- Au₂Pd₄RhY [No. 123]: GGA-PBE formation energy per atom -0.36 eV atom⁻¹
- Lu2ZnZrO6 [R3]: HSE formation energy per atom -3.13 eV atom⁻¹